Calculated properties

According to DFT-r2SCAN, AgGa (R-3m, #166) has a shortest Ag–Ga bond length of 2.78 angstrom.
At the DFT-r2SCAN level, YAg4In (F-43m) shows an incompressibility of 92 GPa.